{"formula": "YbTe", "case": "(001) film, about 12 Å thick, with Pb for the outermost Yb", "xc": "DFT (PBEsol)", "remark": "4f levels left out", "N(E) within ~0.2 eV of E_F [states/eV per atom]": 2.159}
{"formula": "γ-TiCu", "sg": "P4/nmm", "case": "(001) surface, 11.7 Å film", "xc": "DFT (PBEsol)", "N(E) within ~0.2 eV of E_F [states/eV per atom]": 1.114}
{"formula": "Ta2Ga3", "sg": "P4/m, tetragonal", "case": "(100)-oriented surface, 15.8 Å thick", "xc": "DFT (PBEsol)", "N(E) within ~0.2 eV of E_F [states/eV per atom]": 0.480}
{"formula": "CoAu3Cu2Sn6", "sg": "P-3m1, trigonal", "case": "(10-10)-oriented surface, 7.2 Å thick", "xc": "r2SCAN meta-GGA", "N(E) within ~0.2 eV of E_F [states/eV per atom]": 0.539}
{"formula": "CSi2", "sg": "C2/m, monoclinic", "case": "(010)-oriented surface, 6.5 Å thick", "xc": "DFT (PBE)", "N(E) within ~0.2 eV of E_F [states/eV per atom]": 0.236}
{"formula": "LaPt2Si2", "sg": "P4/nmm, tetragonal", "case": "(110)-oriented surface, 8.5 Å thick", "xc": "DFT (PBEsol)", "N(E) within ~0.2 eV of E_F [states/eV per atom]": 0.328}
{"formula": "ordered Hf0.5Ti0.5N", "sg": "Pmmn, orthorhombic", "case": "(001)-oriented surface, 10.5 Å thick", "xc": "DFT-LDA", "N(E) within ~0.2 eV of E_F [states/eV per atom]": 0.417}
{"formula": "NaPb", "sg": "P4/mmm, tetragonal", "case": "(110)-oriented surface, 9.5 Å thick", "xc": "PBE+SOC", "N(E) within ~0.2 eV of E_F [states/eV per atom]": 0.496}
{"formula": "TaWN2", "sg": "P3m1, trigonal", "case": "(11-20)-oriented surface, 7.7 Å thick", "xc": "DFT (PBE)", "N(E) within ~0.2 eV of E_F [states/eV per atom]": 0.416}
{"formula": "CoCu4", "sg": "C2/m, monoclinic", "xc": "DFT (PBEsol)", "N(E) within ~0.2 eV of E_F [states/eV per atom]": 0.729, "spin polarisation of the electronic states near the Fermi level [%]": -52.50, "maximum site-projected spin moment [μB]": 1.373}
{"formula": "CuClBr", "sg": "Cm, monoclinic", "xc": "PBE+D3(BJ)", "N(E) within ~0.2 eV of E_F [states/eV per atom]": 0.732, "average Fermi velocity [10⁵ m/s]": 3.076}
{"formula": "HfNi2Si2", "sg": "I4/mmm, tetragonal", "case": "(100)-oriented surface, 5.6 Å thick", "xc": "DFT (PBEsol)", "N(E) within ~0.2 eV of E_F [states/eV per atom]": 0.752}
{"formula": "TiNbSi4", "sg": "F222, orthorhombic", "case": "(110)-oriented surface, 6.2 Å thick", "xc": "DFT (PBE)", "N(E) within ~0.2 eV of E_F [states/eV per atom]": 0.597}
{"formula": "FeCoAs2", "sg": "Pmn21, orthorhombic", "case": "(010)-oriented surface, 10.4 Å thick", "xc": "DFT (PBE)", "remark": "doubtful", "N(E) within ~0.2 eV of E_F [states/eV per atom]": 0.953}
{"formula": "NiSi2", "sg": "Fm-3m, cubic", "case": "(111)-oriented surface, 6.3 Å thick", "xc": "DFT (PBE)", "N(E) within ~0.2 eV of E_F [states/eV per atom]": 0.457}
{"formula": "TiNbCu4", "sg": "Amm2, orthorhombic", "xc": "r2SCAN meta-GGA", "N(E) within ~0.2 eV of E_F [states/eV per atom]": 0.520}
{"formula": "tetragonal BaFe2As2", "sg": "I4/mmm", "xc": "DFT (PBE)", "remark": "doubtful", "N(E) within ~0.2 eV of E_F [states/eV per atom]": 0.682}
{"formula": "Mn2Fe3", "case": "film with its surfaces parallel to the (001) planes, around 13 Å thick, {310} surface in the parent cubic setting, substitutional Ti on the outermost Mn sites", "xc": "DFT (PBEsol)", "remark": "doubtful", "N(E) within ~0.2 eV of E_F [states/eV per atom]": 1.114, "spin polarisation of the electronic states near the Fermi level [%]": 31.61, "maximum site-projected spin moment [μB]": 2.123}
{"formula": "RhCo", "sg": "R-3m, rhombohedral", "case": "(11-20)-oriented surface, 5.2 Å thick", "xc": "DFT (PBEsol)", "N(E) within ~0.2 eV of E_F [states/eV per atom]": 1.425, "spin polarisation of the electronic states near the Fermi level [%]": -26.67, "maximum site-projected spin moment [μB]": 1.987}
{"formula": "WMoGeSi3", "sg": "Amm2, orthorhombic", "case": "(010)-oriented surface, 9.2 Å thick", "xc": "r2SCAN meta-GGA", "remark": "doubtful", "N(E) within ~0.2 eV of E_F [states/eV per atom]": 0.447}
{"formula": "C54-TiSi2", "case": "(001)-oriented surface, 8.6 Å thick", "xc": "WC", "N(E) within ~0.2 eV of E_F [states/eV per atom]": 0.800}
{"formula": "TiNiGeSi", "sg": "Pmn21, orthorhombic", "case": "(100)-oriented surface, 3.8 Å thick", "xc": "DFT (PBEsol)", "N(E) within ~0.2 eV of E_F [states/eV per atom]": 0.630}
{"formula": "PdSeS", "sg": "P21/c, monoclinic", "case": "(001)-oriented surface, 8.7 Å thick", "xc": "DFT (PBE)", "N(E) within ~0.2 eV of E_F [states/eV per atom]": 0.332}
{"formula": "Ge2SiC", "sg": "R3m", "xc": "DFT (PBEsol)", "N(E) within ~0.2 eV of E_F [states/eV per atom]": 0.143}
{"formula": "Ta2CSe", "sg": "P-6m2, hexagonal", "case": "(11-20)-oriented surface, 6.4 Å thick", "xc": "DFT (PBE)", "N(E) within ~0.2 eV of E_F [states/eV per atom]": 0.505}
{"formula": "TiAl", "sg": "P-6m2, hexagonal", "xc": "DFT (PBE)", "N(E) within ~0.2 eV of E_F [states/eV per atom]": 1.251, "average Fermi velocity [10⁵ m/s]": 2.948}
{"formula": "D022-TiGa3", "case": "(100)-oriented surface, 7.5 Å thick", "xc": "r2SCAN meta-GGA", "N(E) within ~0.2 eV of E_F [states/eV per atom]": 0.647}
{"formula": "NiAl", "sg": "R-3m, rhombohedral", "case": "(11-20)-oriented surface, 9.5 Å thick", "xc": "DFT (PBE)", "N(E) within ~0.2 eV of E_F [states/eV per atom]": 0.588}
{"formula": "MgIn2", "sg": "C2/m, monoclinic", "case": "(010)-oriented surface, 10.8 Å thick", "xc": "r2SCAN+D3(BJ)", "N(E) within ~0.2 eV of E_F [states/eV per atom]": 0.406}
{"formula": "MoGeSi", "sg": "I4mm", "case": "(110) surface, 11.5 Å film", "xc": "optB88-vdW", "N(E) within ~0.2 eV of E_F [states/eV per atom]": 0.522}
{"formula": "CoFe", "case": "film with its surfaces parallel to the (010) planes, ~10 Å thick ({110} of the parent cubic lattice)", "xc": "PW91", "N(E) within ~0.2 eV of E_F [states/eV per atom]": 0.908, "spin polarisation of the electronic states near the Fermi level [%]": -62.79, "maximum site-projected spin moment [μB]": 2.804}
{"formula": "In", "sg": "P63/mmc", "xc": "DFT (PBEsol)", "N(E) within ~0.2 eV of E_F [states/eV per atom]": 0.451, "average Fermi velocity [10⁵ m/s]": 10.55}